Calculated properties

We ran DFT (r2SCAN) on Ra2Si5N8 (Pmn21) and found that its theoretical band gap is 3.7 eV.

We ran DFT (r2SCAN) on Hf3MnCo2 (P4/mmm) and found that its states at the Fermi level is 0.50 per eV per atom.

We ran r2SCAN+rVV10 on Rb2YGaCl6 (R-3) and found that its field gradient Vzz (Rb) is 2.51 ×10²¹ V/m², its field gradient's asymmetry (Rb) is 0.00, its quadrupole coupling size (Rb) is 8.11 MHz, its highest NQR line (Rb) is 4.05 MHz, its field gradient Vzz (Y) is 1.01 ×10²¹ V/m² and its field gradient's asymmetry (Y) is 0.00.

We ran DFT (r2SCAN) on Sc8CN3S4 (R-3m) and found that its mean Bader basin volume (Sc) is 9.7 Å³, its mean Bader basin volume (C) is 17.4 Å³, its mean Bader basin volume (N) is 15.7 Å³ and its mean Bader basin volume (S) is 22.6 Å³.

When Cu5Au5Al2 (C2/m) is calculated with DFT (r2SCAN), the elastic constant (C44) is 58.4 GPa, the elastic constant (C55) is 43.3 GPa, the elastic constant (C66) is 58.0 GPa, the elastic constant (C15) is 0.0 GPa, the elastic constant (C25) is -4.9 GPa and the elastic constant (C35) is 3.7 GPa.

We ran DFT (r2SCAN) on SrP2O6 (P21/c) and found that its hole mass (at 5° from c) is 10 m_e, its hole mass (along b) is 11 m_e and its hole mass (at 5° from the normal to the bc plane) is 27 m_e.

We ran DFT (r2SCAN) on Ca2Mg3Ir2 (C2/m) and found that its permittivity at 633 nm (ε1) is -6.5 and its permittivity at 633 nm (ε2) is 14.

We ran DFT (r2SCAN) on SrHfZn4 (P6/mmm) (remark: metallic, and in good metals electrons carry most of the heat) and found that its bulk over shear modulus is 1.54, its longitudinal sound speed is 4.20 km/s, its transverse sound speed is 2.48 km/s, its mean sound speed is 2.75 km/s, its Debye temperature is 299 K and its minimum lattice thermal conductivity is 0.68 W/(m K).